{"compound": "CsSmSe₂", "space_group": "R3̄m, No. 166", "method": "DFT (PBEsol)", "theoretical electronic band gap [eV]": 0.00}